DFT results

crystal & symmetry & system & theory & remark & result \\
\hline
CCCCC adsorbed on Si-terminated tetragonal WSi2(112) & - & - & rev-vdW-DF2 & the surface itself rearranges & nearest surface Si distance from adsorbate C 1.83 Å; nearest surface W distance from adsorbate C 2.26 Å; d$_{max}$(C-C) within the adsorbate 1.46 Å \\
gas-phase dissociative ionization e⁻ + RhCp(CO)(CNMe) → Rh(CO)(CNMe)⁺ + Cp + 2 e⁻ & - & CNMe: methyl isocyanide & r2SCAN-D4//ωB97X-D3(BJ) & not checked against measurements; a ground state's spin is unsure & thermodynamic threshold (T = 0 K) 10.51 eV \\
monoclinic hafnium oxide & P2$_{1}$/c & H interstitial (H$_{i}$), charge 0, spin 1/2, about C1 symmetry, nucleus: O with 3 Hf at 2.05 to 2.14 Å and 1 H at 2.18 Å, 2.18 Å from the atom with the most spin & PBEsol on HSE06 geometries & this charge is never the stable one & isotropic hyperfine parameter a for ¹⁷O -15.1 MHz; ¹⁷O dipolar hyperfine coupling T (A∥ = a$_{iso}$ + 2T) -4.55 MHz; ¹⁷O NQCC -0.51 MHz; site spin magnetisation (Voronoi-cell integration) 0.028 electrons \\
the gas-phase dissociation Si(NHtBu)2 → Si(NHtBu) + NHtBu & - & - & B2GP-PLYP-D3(BJ)//ωB97X-D3(BJ) & not checked against measurements & bond cleavage energy at 0 K 3.95 eV \\
aluminum (111) surface, bare before adsorption, with 4.8 × 10¹⁴ Br atoms/cm² adsorbed & - & reaction 1/2 Br2(g) → Br(surface), 0.83 nm² slab cell & r2SCAN+rVV10 & this method missed its lab check; a rebuilt layer, which a real surface needn't reach & mean energy of reaction for building up this coverage from zero -1.89 eV; ΔE$_{r}$ averaged over the coverage interval starting at 3.6 nm⁻² and ending at this coverage -2.02 eV \\
Mo(110) with half a monolayer of O adsorbed at three-fold hollows in a (2×1) pattern & - & surface Mo atom (bonded to O and 10 Mo, and to I of the adsorbate; 1.1 Å below the adsorbate-free surface's top heavy atom; one of 4 alike) beside reacted SiH2I2 (split into SiH2 (on O) and 2 × I (on Mo)), θ = 0.89 nm⁻² & r2SCAN ΔSCF on r2SCAN+rVV10 geometries & its lab check passed, but had no case like this; other products may be lower & BE(Mo 3d5/2) relative to the Fermi edge with single-line experimental calibration 228.08 eV; E$_{B}$(Mo 3d5/2) − E$_{B}$(substrate Mo 3d5/2) 0.19 eV; initial-state term of ΔE$_{B}$(Mo 3d5/2) relative to the substrate line 0.33 eV; final-state term of ΔE$_{B}$(Mo 3d5/2) relative to the substrate peak -0.14 eV \\
methylated amorphous SiO$_{2}$ with 2.8 × 10¹⁴ Si-CH$_{3}$/cm² and 1.4 × 10¹⁴ OH/cm² (SiOCH model) & - & triisobutylaluminium adsorbed, in-plane cell area 1.45 nm² & r2SCAN+rVV10 & not checked against measurements; crowded by its periodic images; one patch of a glass that a learned potential made; the slab may have a lower form & non-dissociative adsorption energy (negative if bound) -1.30 eV \\
HfZrO4 & Cmmm & In on Hf's site & r2SCAN with HSE06 band edges + a polaron self-interaction correction & this method missed its lab check on levels & E$_{ZPL}$ (electron capture, initial charge 0) 4.64 eV; E$_{rel}$ (e⁻ capture at q = 0) 1.29 eV; mean phonon energy of the q → q − 1 electron-capture transition with q = 0 49 meV; lower limit of the Huang-Rhys parameter for electron capture at q = 0 26.4; classical barrier for nonradiative electron capture in the 0 charge state 2.18 eV; emission bandwidth at 300 K for electron capture by a center of charge 0 0.69 eV \\
isolated neutral He–I atom pair & - & energies in the center-of-mass system, collision at zero impact parameter, lowest state found & scalar-relativistic CCSD(T) & not checked against measurements & classical turning point at 1 eV 1.987 Å; classical turning point at 3 eV 1.642 Å; classical turning point at 10 eV 1.268 Å; classical turning point at 30 eV 0.970 Å; classical turning point at 100 eV 0.699 Å; classical turning point at 300 eV 0.4748 Å \\
bare TiN(100) & - & F atom (bonded to Mo; 3.9 Å above the adsorbate-free surface's top heavy atom) of intact adsorbed MoF6, coverage 0.86 per nm² & r2SCAN ΔSCF on r2SCAN+rVV10 geometries & its lab check passed, but had no case like this & BE(F 1s) relative to the Fermi edge with single-line experimental calibration 682.74 eV \\
In-Ga-Zn oxide (amorphous, 2:2:1 metal atomic ratio) & - & In atom (with a share of the trapped electrons; neighbours O at 2.15, 2.17 and 2.36 Å; nearest metal Ga at 2.69 Å; 3.96 Å from the defect) at interstitial H (charge -1; as a hydroxyl; nearest metals Zn at 2.5 Å, Ga at 2.5 Å, In at 2.7 Å, Ga at 2.8 Å and Ga at 2.8 Å) & r2SCAN meta-GGA & a learned potential made the glass; metals trap two of the electrons, and in HSE06 such forms are almost never as stable as charge +1 & number of s electrons gained within the atom's sphere on introducing the defect 0.21 \\
silicon carbide & P6$_{3}$mc & He occupying an interstitial site at a (4,1) stacking fault lying in the (0001) plane, 4H, Zhdanov sequence towards the Si face, q = 0 & HSE06 on r2SCAN geometries (VASP) & not checked against measurements & ΔE$_{seg}$ (most stable site in or adjacent to the fault, < 0 if bound) -0.009 eV \\